compound, symmetry, system, functional, result
LaOsGe₃, "I4mm, No. 107", -, r²SCAN, bulk modulus 108 GPa
In3SiCN3, Pm, "ion: Cu, by: interstitial, directions: 1", "r²SCAN (on a learned potential's structures, which DFT didn't relax again where its forces were small, with any size correction from that potential's own relaxations)", copper interstitial migration energy along the most favorable pathway 0.769 eV